According to rev-vdW-DF2, adsorbed SiBrCl3 on the Si termination of C49-TiSi2(021) (indexed with a < c < b) has a r(Cl–Si) within the adsorbate of 2.04 Å and a r(Si–Br) within the adsorbate of 2.21 Å.

At the rev-vdW-DF2 level, SiHCl3 adsorbed on the Ir(111) surface (remark: some starts fell apart, so it may be short-lived) shows a r(Cl–Si) within the adsorbate of 2.05 Å and a r(Si–H) within the adsorbate of 1.48 Å.

At the rev-vdW-DF2 level, SiBr2Cl2 surface species on an MoSi2(112) slab (tetragonal, Si-terminated) shows a r(Cl–Si) within the adsorbate of 2.04 Å and a r_max(Si–Br), adsorbate-internal bonds of 2.22 Å.